DFT results

Crystal; Symmetry; Method; Result
CoC; P-3m1; r²SCAN+rVV10; "calculated density 6.55 g/cm3; signed distance to the hull of all other phases (positive above) 187 meV atom⁻¹; E_coh per atom 6.16 eV per atom; N(EF) 0.41 per eV per atom"
trigonal TiTaCr; P3m1, no. 156; r2SCAN; "calculated density 9.63 g/cm3; signed distance to the hull of all other phases (positive above) 129 meV atom⁻¹; E_coh per atom 5.25 eV per atom; N(EF) 0.83 per eV per atom"
cubic Fe₂AlGe; Fm-3m, no. 225; r2SCAN; "calculated density 7.46 g/cm3; signed distance to the hull of all other phases (positive above) 211 meV atom⁻¹; N(EF) 0.55 per eV per atom"
tetragonal CsCu₂F₆; I4₁/amd, no. 141; r²SCAN+rVV10; "calculated density 4.75 g/cm3; signed distance to the hull of all other phases (positive above) -44 meV atom⁻¹; E_coh per atom 3.77 eV per atom; N(EF) 0.11 per eV per atom"
rhombohedral Dy₂Mn₃Co₇; R3m, no. 160; r2SCAN; "calculated density 8.79 g/cm3; signed distance to the hull of all other phases (positive above) 13 meV atom⁻¹; N(EF) 0.35 per eV per atom"
triclinic HfSnWSe₆; P1, no. 1; r²SCAN+rVV10; "calculated density 7.10 g/cm3; signed distance to the hull of all other phases (positive above) 34 meV atom⁻¹; E_coh per atom 4.70 eV per atom; N(EF) 0.06 per eV per atom"
cubic TaRh₃Ge₃; Ia-3d, no. 230; r2SCAN; "calculated density 10.56 g/cm3; signed distance to the hull of all other phases (positive above) 340 meV atom⁻¹; E_coh per atom 5.37 eV per atom; N(EF) 0.68 per eV per atom"
triclinic Cs₅GeO₃(NH)(NH₂); P1, no. 1; r2SCAN; "calculated density 4.60 g/cm3; signed distance to the hull of all other phases (positive above) 43 meV atom⁻¹; E_coh per atom 3.31 eV per atom"